Computed values

amorphous HfO2 with 6.7 OH groups/nm², surface Hf atom (bonded to 7 O; 3.3 Å below the surface's top heavy atom; one of 2 alike)
functional: PBEsol ΔSCF on r²SCAN+rVV10 geometries
remark: its lab check passed, but had no case like this; one small patch, and a learned potential made the glass; less sure for a transition metal in a compound
core-level Hf 4f7/2 binding-energy shift (relative to the substrate's own line): 0.19 eV